Computed values

According to GGA-PBEsol, La7YCo3 intermetallic (space group P3) has a cell parameter a of 7.678 Å and a unit cell dimension c of 6.340 Å. At the r2SCAN+SOC level, a neutral Vac_{Ti} center (site 3 of 4) in ZrNbTi6Si8 (zirconium niobium titanium silicide) (space group P2/m) (32-atom cell) shows a density of states within about 0.4 eV of the Fermi energy of 0.559 states/eV per atom. At the r²SCAN level, Cu2V2O7 (copper vanadium oxide) (space group Fdd2) (remark: not the ground state) shows a magnetic moment of 0.18 Bohr magnetons per atom. At the EAM (force field) level, Co2Ag2Cu intermetallic (space group C2/m) (remark: without LO-TO splitting) shows a highest phonon wavenumber at q = 0 (without LO–TO splitting) of 227 cm⁻¹.